Q: What does r2SCAN+U give for the (011) surface of CuMg2V2O8 in P21/c?
A: The surface energy is 0.95 J/m².

Task: estimate the r2SCAN+D4 result for the (101) surface plane of AlYC in Cmcm, no. 63.
Answer: surface energy 1.07 J/m²

Q: What does r2SCAN+rVV10 give for the (111) surface plane of CS₂ (carbon disulfide) in Cmce, no. 64?
A: The surface energy is 0.10 J/m².

Task: estimate the r2SCAN result for the (20-21) surface plane of ZnNiY in P-62m, no. 189 (spin-paired calculation).
Answer: surface energy 1.33 J/m²

Task: estimate the PBEsol result for the (013) surface plane of Ni₂Sc₂Si in Immm, no. 71 (spin-paired calculation).
Answer: surface energy 1.72 J/m²

Q: What does r2SCAN+rVV10 give for the (60-1) surface plane of AlMg₄ in C2/m, no. 12?
A: The surface energy is 0.81 J/m².

Q: What does r2SCAN give for the (211) surface plane of A15 PtMo₃ in Pm-3n, no. 223?
A: The surface energy is 2.82 J/m².

Q: What does r2SCAN give for the (110) surface plane of SnZn₁₂Mg₃S₁₆ in I-43m, no. 217?
A: The surface energy is 0.36 J/m².

Task: estimate the r2SCAN result for the (10-11) surface of Hf3Ru3GeSb2 in P-62m.
Answer: surface energy 1.35 J/m²

Task: estimate the r2SCAN result for the (0001) surface plane of Al₃Ir₂Li₃ in R3m, no. 160.
Answer: surface energy 0.94 J/m²

Task: estimate the r2SCAN result for the (11-22) surface plane of Sn₄Zr₅ in P6₃/mcm, no. 193.
Answer: surface energy 1.37 J/m²

Task: estimate the r2SCAN result for the (110) surface plane of NiHg₇Cs₈H₈F₄₈ in Cm, no. 8 (spin-paired calculation) (remark: perhaps lowered by a distortion).
Answer: surface energy 0.21 J/m²

Task: estimate the r2SCAN+rVV10 result for the (021) surface plane of InMgAgSe₃ in C222₁, no. 20.
Answer: surface energy 0.57 J/m²

Task: estimate the r2SCAN result for the (010) surface of Mg11Zn24SnO36 in Fmm2.
Answer: surface energy 1.01 J/m²

Q: What does r2SCAN give for the (20-21) surface of Y8Sc18GaN27 in P3m1?
A: The surface energy is 1.44 J/m².

Q: What does r2SCAN+rVV10 give for the (101) surface plane of Sc₅O₇ in C2/m, no. 12?
A: The surface energy is 1.50 J/m².

Task: estimate the r2SCAN result for the (311) surface plane of NiTa₂Si₂ in C2/m, no. 12 (spin-paired calculation).
Answer: surface energy 2.54 J/m²

Task: estimate the r2SCAN+rVV10 result for the (310) surface of Er5Tl3 in I4/mcm.
Answer: surface energy 1.32 J/m²

Task: estimate the r2SCAN result for the (11-1) surface of LuAl31Sb16P16 in C2.
Answer: surface energy 0.78 J/m²

Task: estimate the r2SCAN result for the (1-11) surface plane of Lu₁₁Y₁₂HfO₄₈ in P1, no. 1.
Answer: surface energy 1.13 J/m²

Task: estimate the r2SCAN+U result for the (110) surface plane of double perovskite MoMnBa₂O₆.
Answer: surface energy 0.93 J/m²

Q: What does r2SCAN give for the (221) surface of Hf6Zr3N in Cmc21?
A: The surface energy is 2.08 J/m².

Task: estimate the r2SCAN+rVV10 result for the (011) surface of NaTeF5 in Pnma (remark: perhaps lowered by a distortion).
Answer: surface energy 0.36 J/m²

Task: estimate the r2SCAN result for the (10-11) surface of Ta2Ni3Ge in P63/mmc.
Answer: surface energy 2.60 J/m²